Q: What does r²SCAN shifted to the HSE06 gap give for AcRh(AsO<sub>4</sub>)<sub>2</sub> in C2/m, No. 12?
A: The refractive index in the long-wavelength limit is 1.91, the ion-clamped dielectric constant is 3.66, the refractive index at 589 nm is 1.95, the long-wavelength birefringence is 0.065, the refractive-index anisotropy at 589 nm is 0.065 and the Abbe's number is 37.